DFT results

We ran rev-vdW-DF2 on the reaction Ir(EtCp)(cod)* → Ir(cod)* + (EtCp)* on Ir(111) precovered with 5.6 CO per nm² (1.61 nm² cell, cod: 1,5-cyclooctadiene) (remark: this method missed its lab check on clean surfaces' barriers; the barrier may be too high, as the path starts above the reactants' lowest state; DFT didn't follow the whole path; the clean surface's value is doubtful) and found that its energy of the transition state less that on the clean surface, both relative to the gas is 0.24 eV. When the reaction CH3OH* → CH3O* + H* on Ru(0001) precovered with 3.1 Me-amd per nm² (1.59 nm² cell, Me-amd: N,N'-dimethylacetamidinate) is calculated with rev-vdW-DF2 (remark: this method missed its lab check on clean surfaces' barriers; it binds differently on the clean surface; the clean surface's cell may differ in width), the energy of the transition state less that on the clean surface, both relative to the gas is 0.42 eV.